Computed values

C10H14N2O8P2Zn2 (P2_1/c, monoclinic), (10-1) surface plane, a half-occupied layer of H termination above HO (out of HO2), HP, CH, CO2, H, ZnN, C, C, C, C, C, C, ZnN, H, CO2, CH, H, HP, HO2 and 2 H, from the bulk band edges | r2SCAN+rVV10 | EA 3.65 eV
Ba3CoNb2O9 (P-3m1), (10-11) surface, ending in half a plane of CoO2 over BaO, from the bulk band edges | HSE06 hybrid DFT | EA 2.23 eV